DFT results

We ran r²SCAN+rVV10 on the etch step (*Ge)2(*GeI)GeI + HF(g) → (*Ge)2(*GeI)GeF + HI(g) (HF replacing I) on Ge(100)-(2×1):I with one I on each dimer atom (1.28 nm² cell) and found that its new Ge–F bond length in the product is 1.74 Å.